1. In3NAsSb [Cm]: LAK (remark: doubtful: it includes the strain energy of another functional's geometry) formation energy -0.07 eV per atom
2. ordered In0.5Ga0.5Sb [Cm]: LAK (remark: doubtful: it includes the strain energy of another functional's geometry) formation energy -0.27 eV per atom